DFT (LDA) predicts that AgAlSe2 (P-4m2) (remark: doubtful: it includes the strain energy of another functional's geometry) has an E_f of -0.51 eV per atom.

PBEsol+D3(BJ) gives GaInAsBi (P3m1, trigonal) (remark: doubtful: it includes the strain energy of another functional's geometry) an E_f of 0.03 eV per atom.

MACE-MPA-0+D3(BJ) (machine-learned potential) gives HfCd2O4 (C2/m, monoclinic) an E_f of -2.23 eV per atom.

PET-MAD-S 1.6 (machine-learned potential) gives Sn2HgPbSe4 (C2/m, monoclinic) an E_f of -0.41 eV per atom.

r2SCAN+D3(BJ) gives TlYSe3 (R3m, rhombohedral) an E_f of -1.20 eV per atom.

DFT-PBEsol predicts that Ni5Cr (Cmmm, orthorhombic) has an E_f of -0.01 eV per atom.

vdW-DF-C09 gives CuRhIrTi (Pmmm, orthorhombic) an E_f of -0.54 eV per atom.

MS1 predicts that Mg4SrGe3 (P4/mmm, tetragonal) has an E_f of -0.39 eV per atom.